Calculated properties

Formula  Space group  Functional  Electron mean free path λ (300 K) [nm]
Rh4Zn3Al  Im-3m  phonons alone in PBEsol, at 300 K  21.0